First-principles data

| Crystal | Case | Functional | Remark | Quadrupole coupling C_Q of ¹⁷O [MHz] |
|---|---|---|---|---|
| underdense amorphous InGaZnO4 of density 4.75 g/cm³ | O atom (bonded to 2 In and 1 Ga; 3.49 Å from the defect) at an O vacancy holding one H (charge -1; as H on metal; the missing O was bonded to 3 In; nearest metals In at 1.6 Å, In at 1.9 Å, In at 2.1 Å, Zn at 3.0 Å and Zn at 3.3 Å) | HSE06 on r2SCAN geometries | such values missed their lab check; a learned potential made the glass; it may ionize in a larger cell; metals trap two of the electrons, and in HSE06 such forms are almost never as stable as charge +1 | 3.56 |